Computed values

We ran r2SCAN+rVV10 on Ge2S3 (Pnma) and found that its B/G is 1.61, its longitudinal wave speed c_L is 3.74 km/s, its transverse acoustic velocity is 2.18 km/s, its average speed of sound is 2.42 km/s, its Debye temperature is 262 K and its κ_L,min is 0.60 W/(m·K). When AlIn2Ir2NiTi3 (Amm2) is calculated with r2SCAN meta-GGA, the average interband ε₂ between 800 and 2500 nm is 32. We ran r2SCAN meta-GGA on TaCr3Pt12 (P4/mmm) and found that its J_s is 0.46 T and its spin polarization of the density of states at the Fermi level is 52 %. We ran r2SCAN + spin-orbit coupling on SnSrBr4 (P2/m) and found that its valence-band spin splitting Δ_v is 0.00 meV, its valence-band spin-splitting constant is 0.00 eV Å, its SOC-induced conduction-band spin splitting is 0.00 meV and its linear spin-splitting coefficient of the conduction band is 0.00 eV Å. When BiSr2O4 (Pbam) is calculated with r2SCAN meta-GGA, the CIE L* is 48, the CIELAB a* (+ red, − green) is -5, the b* coordinate in CIELAB colour space is -2 and the chroma (C*_ab) is 6. We ran r2SCAN+rVV10 on PuPaTh2Se4 (P2/m) and found that its magnitude of m_s(Pa) with SOC is 0.76 μB and its magnitude of m_s(Pu) with SOC is 4.84 μB. We ran r2SCAN meta-GGA on K2PaSi3O9 (P63/m) and found that its E_above_hull is 0.0 meV/atom, its cohesive energy per atom is 6.23 eV per atom, its theoretical density is 3.86 g/cm3 and its formation energy with SOC is -3.049 eV per atom. When C20H11F2NO2 (P-1) is calculated with r2SCAN+rVV10, the electron effective mass is 20.00 m0. When RbCs2OF (Cmcm) is calculated with r2SCAN+rVV10, the atomic volume is 27 A^3/atom. When HfTe3 (Cmcm) is calculated with r2SCAN+rVV10, the average QTAIM charge of Hf is 1.76 e and the average QTAIM charge of Te is -0.59 e. When VOBr2 (Immm) is calculated with r2SCAN+U+rVV10, the electron effective mass is 0.46 m0. When Cu3Li4KF12 (Im-3) is calculated with r2SCAN meta-GGA, the principal component of the electric field gradient at the potassium site is 0.00 ×10²¹ V/m², the principal component of the electric field gradient at the lithium site is 0.05 ×10²¹ V/m², the η of the EFG at Li is 0.00, the magnitude of e²qQ/h at the Li site is 0.053 MHz, the highest nuclear quadrupole resonance frequency of lithium is 0.026 MHz and the principal component of the electric field gradient at the copper site is -17.3 ×10²¹ V/m².